DFT results

Ru(10-10) (clean surface), surface Ru atom (bonded to 8 Ru; level with the surface's top heavy atom; one of 8 alike); RPBE ΔSCF on r2SCAN+rVV10 geometries; E_B(Ru 3d5/2) (E_F = 0, calibrated to one experimental line): 279.51 eV; E_B(Ru 3d5/2) − E_B(substrate Ru 3d5/2): -0.48 eV